## stepped 4H-SiC(0001) (bilayer steps, H-covered), band of the bend of CH bonded to three Si (mixed with the antisymmetric Si-C stretch of CH bonded to three Si; 4 modes per cell) at the reacting site before the step H* + H* → H2(g) (at two neighbouring atoms of a step's edge (C-H and C-H); with very narrow terraces), A_cell = 2.6 nm²
rev-vdW-DF2 results
harmonic wavenumber (intensity-weighted mean): 937 cm-1

## amorphous indium gallium zinc oxide with an atomic ratio of In:Ga:Zn = 1:2:1, O atom (bonded to 2 Ga and 1 Zn; 3.50 Å from the defect) at an O vacancy (charge 0; the missing O was bonded to 1 In, 1 Ga and 1 Zn; nearest metals Ga at 1.7 Å, Zn at 1.7 Å, In at 2.9 Å, Ga at 3.1 Å and Ga at 3.2 Å)
r2SCAN results
remark: not checked against measurements; a learned potential made the glass; includes a lasting rearrangement of the glass; with the core hole its sign may differ
initial-state O 1s binding-energy shift (relative to its element's mean in the defect-free film): 0.05 eV
initial-state O 1s binding-energy shift (relative to the same atom without the defect): -0.11 eV